Task: estimate the HISS result for interstitial hydrogen near the SiO2/Si(110) heterointerface (0.0 Å into Si, measured from interface 2, 1 O bonds (q = +1), 1 Si bonds (q = -1)) (remark: one site in one model; a metastable level in HSE06; its depth differs with its charge; the same calculation in HSE06 missed its lab check).
Answer: E_t − E_v (+1/0), Si 1.36 eV

Q: What does TASK give for an O vacancy near the interface of Si4O5N2 on Si(001) (4.3 Å into the amorphous Si4O5N2 from interface 1, at a site bonded to 2 Si) (remark: one site in one model; one charge is only metastable; the same calculation in HSE06 missed its lab check)?
A: The E_t − E_v (+2/+1), Si is -0.52 eV, the E_t − E_v (+2/0), Si is -1.58 eV and the E_t − E_v (+1/0), Si is -2.64 eV.

Task: estimate the HSE06 result for a Si vacancy near the interface of Si3N4 on Si(001) (3.8 Å into the Si from interface 1) (remark: one site in one model; the defect moves or rebonds away from this site; includes a wider rearrangement of the stack; the carrier is trapped on other atoms nearby; this method missed its lab check).
Answer: E_t − E_v (0/-1), Si 0.65 eV and E_t − E_v (-1/-2), Si 0.97 eV

Task: estimate the HISS result for interstitial O near the interfaces of HfO2 on an interfacial SiO2 layer on Si(110) (0.7 Å into the amorphous SiO2 from interface 3, the second interface of SiO2 with HfO2, bonded to 1 Hf + 1 O at charge 0, bonded to 3 Hf at charge -2) (remark: one site in one model; one charge is only metastable; a lower state of another sort isn't counted; the defect moves or rebonds away from this site; its depth differs with its charge; the same calculation in HSE06 missed its lab check).
Answer: E_t − E_v (0/-2), Si -1.19 eV and E_t − E_v (-1/-2), Si -1.36 eV